{"formula": "bimolecular surface reaction of Al(CH3)2 and MoF6 adsorbates to Al(CH3)2F and MoF5 adsorbates on the (110) face of molybdenum", "xc": "harmonic transition-state theory on r²SCAN+rVV10//rev-vdW-DF2", "remark": "the same calculation in rev-vdW-DF2 missed its lab check on barriers; a pose with a barely broken bond is lower; only an estimate, as no saddle converged", "log10 of the reverse rate coefficient in s⁻¹ per surface site at 300 °C, for unit coverages of the reacting species": -5.5}
{"formula": "the reaction COH* → OH* + C* on Cu(111)", "xc": "harmonic transition-state theory on rev-vdW-DF2", "remark": "this method missed its lab check on barriers; a lower minimum than the products' lies just after the saddle", "log10 of the reverse rate coefficient in s⁻¹ per surface site at 300 °C, for unit coverages of the reacting species": 3.4}
{"formula": "SiBrCl3* → SiCl3* + Br* on the Si-terminated tetragonal WSi2(112) surface", "xc": "harmonic transition-state theory on RPBE//rev-vdW-DF2", "log10 of the reverse rate coefficient in s⁻¹ per surface site at 300 °C, for unit coverages of the reacting species": -6.6, "log10 of the reactive sticking coefficient at 300 °C": -12.1}
{"formula": "the reaction CH3CH2CH2CH3* → CH3CH2CH2CH2* + H* on Si-terminated ZrSi2(021) (axes c < a < b)", "xc": "harmonic transition-state theory on RPBE//rev-vdW-DF2", "remark": "the barrier may be too low, as DFT didn't follow the whole path", "log10 of the reverse rate coefficient in s⁻¹ per surface site at 300 °C, for unit coverages of the reacting species": -3.4, "log10 of the reactive sticking coefficient at 300 °C": -19.1}